DFT results

1. an isolated pair of neutral H and In atoms, lowest electronic state found, positive if the In end is positive: scalar-relativistic r2SCAN dipole moment μ at an interatomic distance of 0.05 Å -0.08 D, dipole moment μ at an interatomic distance of 0.07 Å -0.05 D, dipole moment μ at an interatomic distance of 0.1 Å -0.03 D, dipole moment μ at an interatomic distance of 0.125 Å -0.04 D, dipole moment μ at an interatomic distance of 0.15 Å -0.04 D, dipole moment μ at an interatomic distance of 0.2 Å -0.04 D
2. cyclo-CH$_2$CH$_2$CH$_2$CH$_2$CH$_2$ adsorbed on Ru(10-11): rev-vdW-DF2 ΔE$_{ZPE}$ upon adsorption -0.06 eV, Bader net charge Q$_{ads}$ 0.01 e, ΔΦ upon adsorption (1 adsorbate per 0.93 nm²) -0.75 eV, harmonic ν$_{max}$ of the adsorbate 2999 cm^-1
3. Re (space group No. 194), substitutional Ca solute on the Re site at the (0001) deformation fault (I2): PBEsol on r2SCAN geometries (remark: not checked against measurements) E$_{seg}$ at the site nearest the fault plane, negative for binding -0.758 eV
4. Ti$_3$SiC$_2$ (space group No. 194), W interstitial: r2SCAN Bader charge on W -0.78 e, W site moment, m(W) 0.0 Bohr magnetons, relaxation volume ΔV$_{rel}$ 15.6 Å^3, shortest W-Si interatomic distance 2.37 Å, shortest W-Ti interatomic distance 2.56 Å